An In atom (bonded to 4 O; 3.42 Å from the defect) at interstitial H (charge -1; as H on metal; nearest metals In at 1.8 Å, Zn at 2.0 Å, Zn at 2.4 Å, Zn at 2.5 Å and In at 3.2 Å) in a-InGaZnO4 at a low density of 5.24 g/cm³ was studied in HSE06 on r2SCAN geometries (remark: such values missed their lab check, which had only other elements; a learned potential made the glass; usually not the lowest form at this charge), where its QCC C_Q for In-115 equals 300 MHz.